Simulation summary

Task: estimate the HSE06 on r2SCAN geometries result for a Ga atom (bonded to 5 O; to 6 O without the defect; 3.78 Å from the defect) at an O vacancy (charge 0; the missing O was bonded to 4 Ga; nearest metals Ga at 2.0 Å, Ga at 2.1 Å, Ga at 2.3 Å, Ga at 2.3 Å and Ga at 3.1 Å) in non-crystalline Ga2O3 (remark: such values missed their lab check; a learned potential made the glass).
Answer: quadrupole coupling C_Q of ⁷¹Ga -8.8 MHz

Task: estimate the LAK on r2SCAN geometries result for a Ga atom (bonded to 5 O; 3.77 Å from the defect) at an O vacancy (charge 0; the missing O was bonded to 1 In and 2 Ga; nearest metals Ga at 1.5 Å, In at 1.8 Å, Ga at 2.3 Å, Ga at 3.2 Å and Ga at 3.4 Å) in amorphous In-Ga-O with In:Ga = 1:5 (remark: such values missed their lab check; a learned potential made the glass).
Answer: quadrupole coupling C_Q of ⁷¹Ga 16.2 MHz

Q: What does HSE06 on r2SCAN geometries give for a Ga atom (neighbours O at 1.82, 1.83, 1.86 and 1.88 Å; nearest metal Ga at 2.82 Å; 1.96 Å from the defect) at an O vacancy (charge +2; the missing O was bonded to 3 Ga; nearest metals Ga at 2.0 Å, Ga at 2.1 Å, Ga at 2.7 Å, Ga at 2.7 Å and Zn at 3.2 Å) in amorphous Ga-Zn-O with Ga:Zn = 5:1 (remark: such values missed their lab check; a learned potential made the glass)?
A: The quadrupole coupling C_Q of ⁷¹Ga is -21.3 MHz and the field-gradient asymmetry η is 0.77.

Q: What does r²SCAN give for a Ga atom (bonded to 5 O at 1.90 to 2.03 Å) in amorphous In-Ga-O with In:Ga = 1:2 (pristine structure from quench run 5) (remark: such values missed their lab check; a learned potential made the glass; the sign means little, as η is near 1)?
A: The quadrupole coupling C_Q of ⁷¹Ga is 16.0 MHz and the field-gradient asymmetry η is 0.99.